Compound; Space group; Theory; Result
LiAsTeO6; P312; r2SCAN+rVV10; "ρ 5.15 g/cm³; formation energy ΔEcp relative to the most competing phases 2 meV/atom; E_coh per atom 4.13 eV/atom"
B19 WIr; -; PBE; "ρ 20.62 g/cm³; formation energy ΔEcp relative to the most competing phases -68 meV/atom; E_coh per atom 8.17 eV/atom; N(EF) 0.62 per eV per atom"
Sr3Sc2O6; I4/mmm; r2SCAN; "ρ 4.51 g/cm³; formation energy ΔEcp relative to the most competing phases 35 meV/atom; E_coh per atom 6.14 eV/atom"
K3BiAs6Se12; P-3; r2SCAN+rVV10; "ρ 4.56 g/cm³; formation energy ΔEcp relative to the most competing phases -14 meV/atom; E_coh per atom 3.05 eV/atom"
Ra5Cl2F8; R3m; r2SCAN; "ρ 6.71 g/cm³; E_coh per atom 4.90 eV/atom"
Na2PbCl6; P21/c; r2SCAN+rVV10; "ρ 3.46 g/cm³; E_coh per atom 2.94 eV/atom"
TaO(PO4); P4/n; r2SCAN; "ρ 5.85 g/cm³; formation energy ΔEcp relative to the most competing phases 21 meV/atom; E_coh per atom 6.41 eV/atom"
ScRu4B4; I41/acd; r2SCAN; "ρ 8.13 g/cm³; formation energy ΔEcp relative to the most competing phases 61 meV/atom; E_coh per atom 6.50 eV/atom; N(EF) 0.80 per eV per atom"
CaMgSi; P4/nmm; r2SCAN; "ρ 2.20 g/cm³; E_coh per atom 3.31 eV/atom"
Rh2GaAl; Fm-3m; r2SCAN; "ρ 9.41 g/cm³; formation energy ΔEcp relative to the most competing phases 2 meV/atom; E_coh per atom 5.27 eV/atom; N(EF) 0.25 per eV per atom"
UNpO6; Fmmm; r2SCAN; "ρ 6.55 g/cm³; formation energy ΔEcp relative to the most competing phases -1 meV/atom; E_coh per atom 6.46 eV/atom"
HfAs2; Pnma; r2SCAN; "ρ 9.67 g/cm³; formation energy ΔEcp relative to the most competing phases -29 meV/atom; E_coh per atom 4.88 eV/atom; N(EF) 0.09 per eV per atom"